YNiPt (P-62m) / DFT (r2SCAN) / interband contribution to ε2 at 0.5 eV 71 / interband contribution to ε2 at 0.75 eV 55 / interband contribution to ε2 at 1 eV 34 / interband contribution to ε2 at 1.25 eV 31 / interband contribution to ε2 at 1.5 eV 30 / interband contribution to ε2 at 2 eV 22
Hf2NbAl (P4/mmm) / DFT (r2SCAN) / shear modulus 46.5 GPa / E 124 GPa / Poisson's ratio 0.33 / density 10.2 g cm⁻³ / bulk modulus (K) 120 GPa / elastic anisotropy index Aᵁ 2.8
Sc2RhIr (Fm-3m) / DFT (r2SCAN) / shear modulus 68.9 GPa / E 182 GPa / Poisson's ratio 0.32 / density 9.66 g cm⁻³ / bulk modulus (K) 166 GPa / elastic anisotropy index Aᵁ 0.02
SnNb3S6 (P63/mcm) / DFT (r2SCAN) / K0 64 GPa
Zr2Ni2GaSb (I-42d) / DFT (r2SCAN) / effective mass of holes in the a–b plane 1.3 m_0 / hole effective mass along the c axis 1.8 m_0
Th4Si3S (I4/mmm) / DFT (r2SCAN) / Th 6d contribution to N(EF) in states per eV per Th atom 0.37 / Th 5f contribution to N(EF) in states per eV per Th atom 0.24 / Si 3p contribution to N(EF) in states per eV per Si atom 0.21 / S 3p contribution to N(EF) in states per eV per S atom 0.031
Ca2Au17 (R-3m) / DFT (r2SCAN) / interband contribution to ε2 at 3 eV 9.4 / interband contribution to ε2 at 5 eV 5.2
Ca2Mg3Au2 (C2/m) / DFT (r2SCAN) / electronic density of states N(EF) with SO coupling 0.45 per eV per atom
Ca2AuGa (P21/m) / DFT (r2SCAN) / bare plasma frequency ωpl 3.82 eV / √⟨v_F²⟩ 4.51 ×10⁵ m/s / ρ0λ product 17.2 ×10⁻¹⁶ Ω m² / lowest Drude plasma frequency 2.31 eV / largest principal plasma frequency 5.60 eV / ρλ product along the best axis 8.78 ×10⁻¹⁶ Ω m²
SrTiGeO5 (C2/c) / DFT (r2SCAN) / distance between the nearest germanium and oxygen atoms 1.76 Å / distance between the nearest titanium and oxygen atoms 1.88 Å / distance between the nearest strontium and oxygen atoms 2.46 Å
Sr2CuAuSb2 (P-6m2), recoil-free γ-ray resonance absorption by antimony-121 / r2SCAN+rVV10 / average isomer shift relative to InSb 1.73 mm/s
K8AuI4Br3 (R-3m) / r2SCAN+rVV10 / calculated band gap including spin-orbit coupling 3.93 eV
BaLaAg2Sb2 (P-3m1) / r2SCAN+rVV10 / interband ε2 averaged over 800–2500 nm 5.3
Hf4VRu5 (P4/mmm) / DFT (r2SCAN) / mean Bader atomic volume of hafnium 12.6 Å^3 / mean Bader atomic volume of vanadium 10.4 Å^3 / mean Bader atomic volume of ruthenium 20.2 Å^3
Pd6AuAl (P4/mmm) / DFT (r2SCAN) / unscreened free-electron (Drude) plasma energy 5.55 eV / minimum unscreened plasma energy over polarizations 5.49 eV / −ε′/ε″ (633 nm) 0.54 / αs (opaque sample) 32 % / daylight transmission at 10 nm thickness 26 % / width of the hyperbolic frequency range 0.00 eV
AlSnP14 (Pnma) / DFT (r2SCAN) / 3p-projected electron count per Al site in the occupied bands 1.8 / 5s-projected electron count per Sn site in the occupied bands 1.8 / mean energy of the filled tin 5s states measured from the Fermi level -6.95 eV / 5p-projected electron count per Sn site in the occupied bands 1.9 / mean energy of the filled tin 5p states measured from the Fermi level -4.55 eV / 3p-projected electron count per P site in the occupied bands 3.4
YFeAl (Amm2) / DFT (r2SCAN) / mean net atomic charge of Y from Bader analysis 1.44 e / mean net atomic charge of Fe from Bader analysis -0.94 e / mean net atomic charge of Al from Bader analysis -0.50 e
Cd2ZnTe3 (Cc) / r2SCAN+rVV10 / effective hole mass along a direction tilted 10° from the normal to the a–b plane 0.51 m_0 / valence-band hole effective mass at an angle of 10° to a 0.57 m_0 / effective mass of holes in the b direction 0.61 m_0
C14H14B2N2NiO8S4 (P-1) / r2SCAN+rVV10 / mean net atomic charge of N from Bader analysis -1.37 e / mean net atomic charge of H from Bader analysis 0.33 e / mean net atomic charge of Ni from Bader analysis 0.60 e / mean net atomic charge of B from Bader analysis 2.32 e / mean net atomic charge of C from Bader analysis 0.28 e / mean net atomic charge of O from Bader analysis -1.32 e
Sr2GaGeTe5 (Cmc21) / r2SCAN+rVV10 / magnitude of CQ(Ge) 25.3 MHz / highest Ge NQR frequency 4.20 MHz
Ta2NbC2 (C2/c) / DFT (r2SCAN) / heat of formation -0.65 eV atom⁻¹
Sr2NiIrO6 (Fm-3m), 193Ir Mössbauer spectrum / DFT (r2SCAN) / Ir isomer shift relative to Ir metal 0.76 mm/s
YPdIn (Pnma) / DFT (r2SCAN) / principal EFG component Vzz at the Y site 3.71 ×10²¹ V/m² / Y quadrupolar asymmetry parameter ηQ 0.01 / principal EFG component Vzz at the Pd site 12.3 ×10²¹ V/m² / Pd quadrupolar asymmetry parameter ηQ 0.31 / magnitude of CQ(Pd) 197 MHz / highest Pd NQR frequency 57.9 MHz
cesium hexafluoronickelate(IV) (Fm-3m) / r2SCAN+U / heat of formation -2.42 eV atom⁻¹
ZrRh2IrB (P4/mmm) / DFT (r2SCAN) / 4d-projected electron count per Zr site in the occupied bands 2.7 / mean energy of the filled zirconium 4d states measured from the Fermi level -3.68 eV / 4d-projected electron count per Rh site in the occupied bands 8.3 / mean energy of the filled rhodium 4d states measured from the Fermi level -3.45 eV / 5d-projected electron count per Ir site in the occupied bands 8.0 / mean energy of the filled iridium 5d states measured from the Fermi level -3.81 eV
Rb2TeCl4F2 (C2/m) / hybrid DFT (HSE06) / calculated VBM–CBM gap 3.60 eV
Cs3KAu4 (Pmmm) / DFT (r2SCAN) / distance to the convex hull 26 meV/atom / energy of cohesion 2.41 eV atom⁻¹ / density 6.88 g cm⁻³ / E_form (SOC) -0.273 eV atom⁻¹
Ba5Al5Bi (P-6m2) / DFT (r2SCAN) / αs (opaque sample) 49 % / daylight transmission at 10 nm thickness 28 % / width of the hyperbolic frequency range 0.00 eV / interband ε2 averaged over 800–2500 nm 23
Mg2NiGe2 (C2/m) / DFT (r2SCAN) / bare plasma frequency ωpl 4.72 eV / √⟨v_F²⟩ 6.93 ×10⁵ m/s / ρ0λ product 16.3 ×10⁻¹⁶ Ω m² / lowest Drude plasma frequency 3.59 eV / largest principal plasma frequency 5.68 eV / ρλ product along the best axis 11.9 ×10⁻¹⁶ Ω m²
Ti6Sn2N (Fm-3m) / DFT (r2SCAN) / K0 138 GPa
Nb2Fe3Sn (P63/mmc) / DFT (r2SCAN) / interband contribution to ε2 at 0.5 eV 102 / interband contribution to ε2 at 0.75 eV 61 / interband contribution to ε2 at 1 eV 41 / interband contribution to ε2 at 1.25 eV 33 / interband contribution to ε2 at 1.5 eV 29 / interband contribution to ε2 at 2 eV 23
IrPS (P21/c) / DFT (r2SCAN) / energy separation ΔE to the next valence band 0.22 eV